We ran r²SCAN on copper at the Σ5 (210)[001] symmetric tilt grain boundary in fcc rhodium (solute concentration at the boundary of 1 atom/0.81 nm²) (remark: this method missed its lab check) and found that its segregation energy at the most stable site, relative to a substitutional site in bulk Rh (negative = favorable segregation) is -0.21 eV.